According to AM05, La3Y2ScO6 in C2/m (remark: doubtful: it includes the strain energy of another functional's geometry) has an alloy formation enthalpy from the R-3m parent compounds LaYO2 and LaScO2 of 5.039 meV per atom.
At the PET-MAD-S 1.6 (machine-learned potential) level, InGa4AlAs3N3 in P1 shows a speed of sound (longitudinal, polycrystalline) of 5.642 km s⁻¹, a transverse acoustic velocity vT in polycrystalline form of 3.148 km s⁻¹ and a Debye temperature derived from elastic moduli of 407.5 K.
According to r2SCAN meta-GGA, SrNiRuGe2 in F222 has an average volume per atom of 18.6 Å³ per atom.
According to DFT-LDA, Hf substituting for Hg in cinnabar (HgS) in P3221 (1 in 12) has a calculated energy separation between the highest filled and lowest empty states of 0.000 eV.
According to r2SCAN meta-GGA, the (11-20) facet of PtNi2Si4 in R-3m (3.7 Å slab) (remark: doubtful) has a mean density of states in a window of roughly ±0.2 eV centred on EF of 0.635 states/eV per atom.
According to PET-MAD-S 1.6 (machine-learned potential), BaAl2S4 in P4/nbm has an average volume per atom of 25.8 Å³ per atom.
At the r2SCAN+rVV10 level, AuAlS2 in P2/c shows a formation energy of -0.86 eV atom⁻¹.
At the AM05 level, the (100) facet of Sc5CO5 in C2/m (14.2 Å slab) shows a mean density of states in a window of roughly ±0.2 eV centred on EF of 0.348 states/eV per atom.
At the vdW-DF2 level, the neutral La self-interstitial in CsLa2CuSe4 in Cmcm (32-site supercell) shows a total magnetic moment per cell of 1.062 μ_B and a maximum site-projected spin moment of 0.271 μ_B.
According to Hartree-Fock, an Ag-for-Cd substitution in CdIn2O4 in I4_1/amd (1 in every 4 substituted) has a total magnetic moment per cell of 1 μ_B.
According to HSE06 hybrid DFT, the (001) facet of GeO2 in C2/m (10.5 Å slab) has an E_surf of 0.57 J m-2.
At the r2SCAN+rVV10 level, PdSnSe3 in C2/m shows a unit-cell parameter a of 15.34 Å, a unit cell dimension b of 3.756 Å and a cell parameter along the c axis of 9.598 Å.
According to revTPSS, the (001) facet of SbAlTe3 in P-1 (21.5 Å slab) (remark: doubtful: it includes the strain energy of another functional's geometry) has an E_surf of 0.06 J m-2.
At the r2SCAN meta-GGA level, the (10-11) surface of CaMg6Zn6 in P6/mmm (8.4 Å film) shows a work function of 3.86 eV.
According to PET-OMAD-S (machine-learned potential), a neutral Ga vacancy in InGaSSe in Pmn21 (32-atom cell, from the pure elements) has an E_form of 2.88 eV.
At the HSE06 hybrid DFT level, Mn2Fe9Co in P-6m2 (remark: not the ground state) shows a formation energy of 0.12 eV atom⁻¹.
At the r2SCAN meta-GGA level, La2Zn6SiGe in Amm2 shows a crystallographic density Dx of 6.734 g cm⁻³, an average nearest-neighbor distance of 2.634 Å, a unit-cell parameter a of 5.958 Å, a unit cell dimension b of 5.965 Å, a cell parameter along the c axis of 10.70 Å and an average distance from Si to its 5 nearest neighbors of 2.532 Å.
According to r2SCAN meta-GGA, a Se-for-I substitution (next to 2 Ga, 3 K and 1 Na) in K2NaGaI4 in P2/m (Se doping level: 12.5%) has a unit-cell parameter a of 8.251 Å, a unit cell dimension b of 4.771 Å, a cell parameter along the c axis of 8.280 Å, an average distance from the dopant site to its 6 nearest neighbors of 3.177 Å and a relative variation of the volume per atom of -3.277 %.
At the MACE-MPA-0 (machine-learned potential) level, a Li-for-Sc substitution in rock-salt ScN (1 in every 16 substituted) shows a ΔE_sub of 4.64 eV.
At the HISS+SOC level, the (100) facet of Ag2Sn in I4/mmm (9.1 Å slab) shows a work function of 4.19 eV.
At the PET-MAD-S 1.6 (machine-learned potential) level, a Cu-for-Zn substitution in Mg3Zn2 in C2/m (1 in every 12 substituted) shows a ΔE_sub of 0.01 eV.
At the r2SCAN+SOC level, the neutral Pd vacancy (site 2 of 2) in Mg4Pd3Au in R-3m (32-site supercell) shows a mean density of states in a window of roughly ±0.4 eV centred on EF of 0.343 states/eV per atom.
According to DFT-LDA, Ga12Al6ON14As3 in P31m has a mean density of states in a window of roughly ±0.4 eV centred on EF of 0.153 states/eV per atom.
According to optB88-vdW, TiTaC in P3m1 (remark: doubtful: it includes the strain energy of another functional's geometry) has a formation energy of -0.69 eV atom⁻¹.